First-principles data

When Zn2Sn2SbP3 [No. 5] is calculated with Boltzmann equation in r²SCAN+rVV10, the ratio of coherence conductivity κc to total lattice thermal conductivity κL at room temperature (BTE with the r2SCAN functional) is 0.00 %, the κL,max/κL,min (r2SCAN+vdW, 300 K) is 1.15, the vdW-corrected r2SCAN phonon thermal conductivity κph in the direction of poorest heat conduction at room temperature is 17.46 W/mK, the mean fractional phonon linewidth ⟨Γ/ω⟩ at room temperature from vdW-corrected r²SCAN is 0.5 % and the average lattice thermal conductivity at room temperature from the Boltzmann transport equation with r2SCAN is 18.38 W/mK.

We ran r²SCAN+U on fingerite (Cu11V6O26) and found that its max. atomic moment is 0.71 μ_B, its magnetization is 0.00 T and its magnetic energy difference ΔE = E_other − EFM (lowest-energy other order) is -9 meV per magnetic atom.

We ran DFT (r2SCAN) on the (10-10) surface of Zr3O2 [R-3c] and found that its workfunction is 3.32 eV.

When the (010) surface of B33 ZrNi [Cmcm] (no spin) is calculated with DFT (r2SCAN), the surface energy per unit area is 1.65 J/m2.

When CdI2-type SnSe2 is calculated with DFT (r2SCAN), the e-ph coupling parameter for 0.1 excess electrons per atom using the r²SCAN functional is 0.88, the logarithmic average phonon frequency ω_log at a doping of 0.1 electrons per atom in r2SCAN is 11.1 meV, the r2SCAN superconducting transition temperature from anisotropic theory with 0.1 added electrons per atom is 7.6 K and the Tc at 0.1 e/atom electron doping (r2SCAN) is 7.4 K.

When Cu2MoO5 [No. 12] is calculated with r²SCAN+U (remark: with a line 91% as strong at 769 cm⁻¹), the ν of the most intense IR absorption is 884 1/cm.

We ran DFT (r2SCAN) on CaPdPb [No. 189] and found that its principal plasma energy ratio ħω_p,mid/ħω_p,max is 0.78, its solar absorption efficiency of a flat surface is 43 %, its visible light transmission (VLT) at 10 nm film thickness is 24 %, its localized surface plasmon resonance quality factor −ε1/ε2 at 300 nm is 0.1733, its reflectance at 300 nm is 43 % and its polarization contrast in reflectance at 300 nm is 5 points.

When the (310) surface of Y3ZnN [Pm-3m] is calculated with DFT (r2SCAN), the surface energy per unit area is 1.31 J/m2.

When Li8SrAl4 (211) [No. 139] is calculated with DFT (r2SCAN), the surface energy per unit area is 0.73 J/m2.

We ran r²SCAN+rVV10 on Li4Pt3Zn2 (010) [No. 66] and found that its workfunction is 3.61 eV.

When Sr2CdO2Cl2 [C2/m] is calculated with HSE06, on the structure from HSEsol, of the electrons alone, at long wavelengths, the HSE06 refractive index is 1.786 and the birefringence at the HSE06 level is 0.024.

We ran r²SCAN+U on NiVO4 [C2/c] (remark: the magnetic order is undecided) and found that its max. atomic moment is 1.07 μ_B, its magnetization is 0.17 T and its magnetic energy difference ΔE = E_other − EFM (lowest-energy other order) is 1 meV per magnetic atom.